## BaCd2Sb2 [P-3m1]
Boltzmann equation in r2SCAN results
r2SCAN BTE coherent share of κ_lat at 300 K: 3.02 %
ratio of maximum to minimum directional lattice thermal conductivity at 300 K from the Boltzmann transport equation with the r2SCAN functional: 1.74
smallest principal value of the lattice thermal conductivity tensor at 300 K from the Boltzmann transport equation with r²SCAN: 1.70 W/m·K
mean fractional phonon linewidth at T = 300 K from r²SCAN Boltzmann transport calculations: 2.89 %
avg. lattice thermal conductivity (LTC) at 300 K with the r2SCAN meta-GGA: 2.54 W/m·K

## S2TaTl3 [R3m]
rev-vdW-DF2 results
total magnetic moment per atom: 0.00 μB per atom